Simulation summary

* K3H2I3 in #12: r2SCAN shifted to the HSE06 gap+SOC photon energy at which the direct absorption coefficient reaches 1 μm⁻¹ 5.03 eV, calculated absorption onset relative to the band gap 0.02 eV, photon energy at which the direct absorption coefficient reaches 10 μm⁻¹ 5.75 eV, direct optical absorption coefficient α at λ = 589 nm 0.00 per μm, η_max of an ideal 0.5 μm thick solar cell (direct transitions only) 0.0 %
* B2 MnHg: r²SCAN volume-normalized absorption cross section of a small nanosphere in water (400–700 nm) 16 μm²/μm³, volume-normalized absorption cross section of a small nanosphere in water (700–1350 nm) 5.2 μm²/μm³
* Ba3Mg2Au4 in C2/m: r²SCAN formation energy per atom -0.67 eV atom⁻¹
* Ag2Ga2Bi in #139: r²SCAN B_0 70 GPa
* Mg2Ir5ZnP2 in #127: r²SCAN absolute value of the nuclear quadrupole coupling constant of zinc 1.53 MHz, highest Zn NQR frequency 0.458 MHz, zz component of the P electric-field-gradient tensor in its principal axis system -2.42 ×10²¹ V/m², (V_xx − V_yy)/V_zz at the P site 0.64
* Ba3TiO5 in #140: r²SCAN Ba 5p electron count per atom (filled states) 5.9, VBM-referenced center of mass of the occupied Ba 5p partial DOS -11.58 eV, Ti 3d electron count per atom (filled states) 2.2, VBM-referenced center of mass of the occupied Ti 3d partial DOS -3.39 eV, O 2p electron count per atom (filled states) 5.2, VBM-referenced center of mass of the occupied O 2p partial DOS -2.41 eV
* Rb2Ag2NpTe4 in #12: r2SCAN+rVV10 electron effective mass for density of states calculations 4.3 m_e, effective conduction band density of states (300 K) 2.3e+20 per cm³, energy offset of the next same-spin conduction band 0.00 eV, effective hole mass 0.99 m_e, hole DOS effective mass 2.7 m_e, effective density of states at the valence band edge at 300 K 1.1e+20 per cm³
* LaZnAl in #46: r²SCAN plasma energy 2.00 eV, √⟨v_F²⟩ 3.48 ×10⁵ m/s, electrical resistivity times electron MFP 46.3 ×10⁻¹⁶ Ω m², smallest principal plasma frequency 1.82 eV, largest principal value of ω_p 2.29 eV, figure of merit ρλ along the optimal transport axis 36.8 ×10⁻¹⁶ Ω m²